Computed values

According to r²SCAN with a full core hole, an O atom (neighbours Ga at 1.87 Å (which has 4 O), In at 2.11 Å (4 O), In at 2.12 Å (5 O); 3.29 Å from the defect) at an O vacancy (charge 0; the missing O was bonded to 3 In and 1 Ga; nearest metals In at 1.6 Å, In at 2.2 Å, In at 2.5 Å, Ga at 2.6 Å and Zn at 3.4 Å) in amorphous InGaZnO4 of low density (4.75 g/cm³) (1 eV broadening, energy scale calibrated to ZnO's measured peak) (remark: such values missed their lab check; a learned potential made the glass) has an onset of the O K-edge absorption (where the cross-section reaches 0.25 Mb) of 531.47 eV, a centroid of the O K-edge absorption (over 528 to 548 eV) of 538.75 eV, a peak energy of the O K-edge absorption (1st of 3 peaks) of 534.0 eV, a peak energy of the O K-edge absorption (2nd of 3 peaks) of 538.6 eV and a peak energy of the O K-edge absorption (3rd of 3 peaks) of 540.6 eV.
At the LAK with a full core hole on r²SCAN geometries level, an O atom (neighbours Ga at 1.82 Å (which has 4 O), Ga at 1.97 Å (5 O), Ga at 2.11 Å (5 O), Ga at 2.24 Å (5 O)) in non-crystalline Ga-Zn oxide of metal composition Ga:Zn = 2:1 (no defects, quench #5, broadening = 1 eV, energy calibrated to expt. ZnO peak) (remark: such values missed their lab check; a learned potential made the glass) shows an onset of the O K-edge absorption (where the cross-section reaches 0.25 Mb) of 532.33 eV, a centroid of the O K-edge absorption (over 528 to 548 eV) of 538.95 eV, a peak energy of the O K-edge absorption (1st of 3 peaks) of 535.4 eV, a peak energy of the O K-edge absorption (2nd of 3 peaks) of 539.0 eV and a peak energy of the O K-edge absorption (3rd of 3 peaks) of 547.1 eV.
At the LAK with a full core hole on r²SCAN geometries level, an O atom (neighbours Ga at 1.85 Å (which has 4 O), Ga at 1.97 Å (5 O), In at 2.25 Å (6 O), In at 2.63 Å (6 O)) in amorphous In-Ga-Zn-O (In:Ga:Zn = 3:2:1) (no defects, quench #3, broadening = 1 eV, energy calibrated to expt. ZnO peak) (remark: such values missed their lab check; a learned potential made the glass) shows an onset of the O K-edge absorption (where the cross-section reaches 0.25 Mb) of 532.43 eV, a centroid of the O K-edge absorption (over 528 to 548 eV) of 538.29 eV and a peak energy of the O K-edge absorption (the only peak) of 534.4 eV.